Simulation summary

Ni5Pt2 (space group #12), (31-1) slab, top layer Ni5Pt2, then Ni5Pt2 by DFT-r2SCAN => E_vac − E_F 4.96 eV
silicon monoselenide (SiSe) (space group #74) by r2SCAN+rVV10 => layer thickness z_max − z_min from atomic coordinates 4.27 Å, interlayer spacing in the crystal 7.57 Å, minimum interlayer atom–atom distance 3.74 Å
Ruddlesden-Popper Ba2SnO4 (space group I4/mmm), interstitial Ba by r2SCAN with HSE06 band edges (remark: further charges may be stable) => (+2/+1) CTL above the VBM 4.30 eV, (+2/+1) CTL below the CBM 0.07 eV, (+1/0) CTL above the VBM 4.35 eV, (+1/0) CTL below the CBM 0.02 eV
ordered Ga0.75Al0.25N (space group #8), N-on-Ga antisite (N_{Ga}), site 2a at 0 0 0, in the growth that favours it most by r2SCAN with HSE06 band edges => defect formation energy E^f for a mid-gap Fermi level 8.75 eV
La3FeO7 (space group Cmcm), (001) surface, ending in half a plane of LaFe over 2 O, from the bulk band edges by DFT-HSE06 => electron affinity (EA) 5.95 eV
ordered GeTe0.5Se0.5 (space group #6) by r2SCAN+rVV10 with HSE06 band edges => p-type Fermi-level pinning energy relative to the valence band maximum -0.80 eV, E_C − E_F at the n-type dopability limit 0.58 eV
BN (space group F-43m), C on B's site next to C on B's site by DFT-HSE06 (remark: some electrons of C_B–C_B(-4) may be the host's own; C_B–C_B(-4) may not be converged; shallow levels aren't counted) => most negative thermodynamically stable charge state -4 e
ordered Hf0.75Zr0.25S2 (space group #166), Nb substituting for Hf (Nb_{Hf}) by DFT-HSE06 => (+1/0) CTL above the VBM 1.04 eV, (+1/0) CTL below the CBM 0.67 eV, (0/-1) CTL above the VBM 1.55 eV, (0/-1) CTL below the CBM 0.15 eV